Calculated properties

LiBiHf2O6 (Fm-3m) was studied in r2SCAN (remark: doubtful), where its hole conductivity effective mass (directional harmonic mean) equals 1.677 m₀. Within PBEsol, monoclinic magnesium cadmium zinc oxide MgCdZnO3 (Cm) (at 8 GPa) (remark: doubtful) is found to have a hole conductivity effective mass (directional harmonic mean) of 0.556 m₀. Within LDA, B2NP (P-6m2) is found to have a hole conductivity effective mass (directional harmonic mean) of 0.106 m₀. Within PBE, tetragonal yttrium tantalum oxide YTaO4 (P-4m2) is found to have a hole conductivity effective mass (directional harmonic mean) of 1.349 m₀.